First-principles data

When Lu2NiSn6 (Cmmm) (r2SCAN structure, axes a < c < b) is calculated with PBEsol + Boltzmann transport with a constant mean free path (remark: the same calculation in r2SCAN missed its lab check; so anisotropic that a polycrystal's value can lie far from the mean), the n_H(295 K) from the magnitude of the mean Hall coefficient is 1.77 ×10²² cm⁻³ and the Hall mobility at 295 K divided by the mean free path in nm is 1.95 cm² V⁻¹ s⁻¹.